Simulation summary

Formula, Method, Remark, Result
WS2 (0001)/In2Si2O7 (110), r2SCAN+rVV10, -, ideal work of separation (W_sep) 0.341 J/m^2; shortest nearest-neighbor distance across the interface 2.86 Å; interface dipole -0.320 eV
Fdd2 Y3Ge5(010) on P21/c Bi2O3(010), r2SCAN+rVV10, this method failed a lab check: work of separation, ideal work of separation (W_sep) 1.55 J/m^2
"Fm-3m Pt(100) on Pm-3m Ba3SnO(100), fit 2", r2SCAN+rVV10, -, ideal work of separation (W_sep) 3.02 J/m^2; shortest nearest-neighbor distance across the interface 2.71 Å; Φ(Pt) − Φ(Ba3SnO) 2.85 eV
F-43m AgI(111)B on P63/mmc MoTe2(0001), r2SCAN+rVV10, -, ideal work of separation (W_sep) 0.248 J/m^2; shortest nearest-neighbor distance across the interface 2.80 Å; interface dipole 0.990 eV
KAuO2 (011)/hexagonal MoTe2 (0001), r2SCAN+rVV10, -, ideal work of separation (W_sep) 0.365 J/m^2; shortest nearest-neighbor distance across the interface 3.36 Å; interface dipole -0.218 eV
Pnma Sb2Se3(101) on R-3m KYS2(10-14), r2SCAN+rVV10, -, ideal work of separation (W_sep) 0.369 J/m^2; shortest nearest-neighbor distance across the interface 2.79 Å; interface dipole 0.689 eV
TiAl (001)/RuAs2 (101), r2SCAN+rVV10, this method failed a lab check: work of separation, ideal work of separation (W_sep) 4.63 J/m^2
SrZn2As2 (10-11)/AgAlSe2 (110), r2SCAN+rVV10, -, ideal work of separation (W_sep) 0.551 J/m^2; shortest nearest-neighbor distance across the interface 2.53 Å; interface dipole -1.29 eV
MgSe (100)/rhombohedral BaTiO3 (11-20), r2SCAN+rVV10, -, ideal work of separation (W_sep) 0.936 J/m^2; shortest nearest-neighbor distance across the interface 2.02 Å; interface dipole 1.33 eV
NbAu2 (10-10)/Cu3Au (111), r2SCAN+rVV10, -, ideal work of separation (W_sep) 3.76 J/m^2; shortest nearest-neighbor distance across the interface 2.63 Å; Φ(NbAu2) − Φ(Cu3Au) -0.790 eV
LaMg3 (110)/Ca2Ge (011), r2SCAN+rVV10, this method failed a lab check: work of separation, ideal work of separation (W_sep) 1.27 J/m^2
"Fd-3m Si(110) on R-3m Bi2Te3(0001), fit 2", r2SCAN+rVV10, -, ideal work of separation (W_sep) 0.720 J/m^2; shortest nearest-neighbor distance across the interface 2.60 Å; interface dipole 0.142 eV
LaCu2 (0001)/Al (111), r2SCAN+rVV10, -, ideal work of separation (W_sep) 2.64 J/m^2; shortest nearest-neighbor distance across the interface 2.38 Å; Φ(LaCu2) − Φ(Al) 0.205 eV
Ga2AsP (001) [zincblende (100)]/Sr2Sn (001), r2SCAN+rVV10, -, ideal work of separation (W_sep) 1.22 J/m^2; shortest nearest-neighbor distance across the interface 2.56 Å; interface dipole 1.59 eV
R-3m GeSb2Te4(0001) on C2/c BiVO4(010), r2SCAN+rVV10, -, ideal work of separation (W_sep) 0.322 J/m^2; shortest nearest-neighbor distance across the interface 3.12 Å; interface dipole -0.521 eV
KAs (001)/KErS2 (0001), r2SCAN+rVV10, -, ideal work of separation (W_sep) 0.596 J/m^2; shortest nearest-neighbor distance across the interface 2.95 Å; interface dipole 1.59 eV
ZrCoBi (110)/GeSe (001), r2SCAN+rVV10, -, ideal work of separation (W_sep) 1.47 J/m^2; shortest nearest-neighbor distance across the interface 2.31 Å; interface dipole -0.790 eV
YSi (001)/YScO3 (001), r2SCAN+rVV10, this method failed a lab check: work of separation, ideal work of separation (W_sep) 1.43 J/m^2
NbO (110)/AgInS2 (101), r2SCAN+rVV10, this method failed a lab check: work of separation, ideal work of separation (W_sep) 1.85 J/m^2
Pmn21 AgCu2PS4(010) on Pm-3m SrTiO3(100), r2SCAN+rVV10, -, ideal work of separation (W_sep) 0.537 J/m^2; shortest nearest-neighbor distance across the interface 1.79 Å; interface dipole 1.47 eV
Rb2HgO2 (001)/NaBr (100), r2SCAN+rVV10, -, ideal work of separation (W_sep) 0.272 J/m^2; shortest nearest-neighbor distance across the interface 3.29 Å; interface dipole -1.66 eV
I41/amd YPO4(100) on P-3m1 La2O2Se(0001), r2SCAN+rVV10, -, ideal work of separation (W_sep) 1.37 J/m^2; shortest nearest-neighbor distance across the interface 2.15 Å; interface dipole 1.01 eV
BaB2Se6 (001)/hexagonal MoTe2 (0001), r2SCAN+rVV10, -, ideal work of separation (W_sep) 0.270 J/m^2; shortest nearest-neighbor distance across the interface 3.57 Å; interface dipole -0.0258 eV
Cr (110) coating on C-terminated Ti3AlC (001), r2SCAN+rVV10, -, separation work 3.70 J/m^2; work of adhesion (capped at twice the metal surface energy) 3.70 J/m^2; interfacial distance 1.68 Å
GeSb2Te4 (0001)/ilmenite-type CaSnO3 (0001), r2SCAN+rVV10, -, ideal work of separation (W_sep) 0.344 J/m^2; shortest nearest-neighbor distance across the interface 3.32 Å; interface dipole 1.11 eV
Pm-3m RuAl(100) on I4/m Hf5Te4(110), r2SCAN+rVV10, -, ideal work of separation (W_sep) 3.12 J/m^2; shortest nearest-neighbor distance across the interface 2.36 Å; Φ(RuAl) − Φ(Hf5Te4) 1.15 eV
ScPt (110)/RbCaF3 (100), r2SCAN+rVV10, this method failed a lab check: work of separation, ideal work of separation (W_sep) 1.18 J/m^2
Ir (001) coating on β-gallia-type Al2O3 (100), r2SCAN+rVV10, this method failed a lab check: a work of adhesion's change between two substrates, separation work 0.820 J/m^2; work of adhesion (capped at twice the metal surface energy) 0.823 J/m^2; θc 140 deg
bilayer SbI3, r2SCAN+rVV10, -, work of adhesion (Wad) 0.195 J/m^2; interfacial shear stiffness 9.60 GPa/nm; vdW gap between facing atomic planes 3.37 Å
TaSi2 (10-11)/ZnAs (100), r2SCAN+rVV10, this method failed a lab check: work of separation, ideal work of separation (W_sep) 1.52 J/m^2
SrS2 (100)/TiO2 (100) (P42/mnm), r2SCAN+rVV10, -, ideal work of separation (W_sep) 0.767 J/m^2; shortest nearest-neighbor distance across the interface 2.39 Å; interface dipole -1.39 eV
WN (0001)/Ni3Si (111), r2SCAN+rVV10, -, ideal work of separation (W_sep) 5.65 J/m^2; shortest nearest-neighbor distance across the interface 2.41 Å; Φ(WN) − Φ(Ni3Si) 0.153 eV